Calculated properties

When an MFM capacitor at V = 0 (film: Pca21 Hf₀.₅Zr₀.₅O₂ (111), both electrodes: Ru (0001)) (6 cation planes thick, ordered alloy, hcp Ru strained to fit the film, abrupt single-domain model, polarization counted from cubic fluorite, polarized from bottom to top, with one added O atom just above cation plane 4 from the bottom (by its place in the cubic fluorite), one per 45 Å², neutral cell) is calculated with r²SCAN+rVV10 (remark: not checked against measurements; the added atom left the layer that it was put in), the distance from the added O to the nearest Ru (after relaxation) is 1.97 Å, the distance from the added O to the nearest O (after relaxation) is 2.42 Å and the distance from the added O to the nearest Hf (after relaxation) is 1.99 Å.